DFT results

| compound | symmetry | system | method | remark | result |
|---|---|---|---|---|---|
| cubic In1 Mg1 Ni1 Pt1 | F-43m, No. 216 | +2% [111] uniaxial strain | rSCAN | - | density of states within about 0.2 eV of the Fermi level 0.496 states/eV per atom; mean Fermi velocity 6.923 10⁵ m/s |
| cubic Br6 Rb2 U1 | Fm-3m, No. 225 | +4.5% equibiaxial strain in (001), other strain components zero | PBEsol+SOC | doubtful | density of states within about 0.2 eV of the Fermi level 0.702 states/eV per atom |